First-principles data

Q: What does r2SCAN meta-GGA give for Cu4AsTe3 (space group Fmm2)?
A: The volume per atom is 22.4 Å³ per atom.

In experiments on Rb2CrO4 (Pnma), the density is 3.518 g/cm³ (orthorhombic).
Q: What does r2SCAN meta-GGA give for rubidium chromium oxide (Rb2CrO4) (space group Pnma)?
A: The ρ_calc is 3.68 g/cm3, the formation energy with respect to competing phases is -193 meV per atom and the cohesive energy per atom is 4.48 eV/atom.